Calculated properties

cubic C1 Ni1 Pb1 in #216 by DFT (PBEsol) → average volume per atom 15.2 Å³ per atom